| compound | system | theory | remark | desorption energy of the gas-phase product [eV] |
|---|---|---|---|---|
| (0001)-oriented β-Si3N4 covered by NH2 and NH species at respective areal densities of 6.0 and 6.0 per nm² | etch step (*N)2(*NH)SiBr + H2O(g) → (*N)2(*NH)Si(OH) + HBr(g) (H2O replacing Br), cell area 1.50 nm² | HSE06-D3(BJ)//r2SCAN+rVV10 with a ωB97M-V cluster correction | not checked against measurements; a better way to the gas may need less | 0.42 |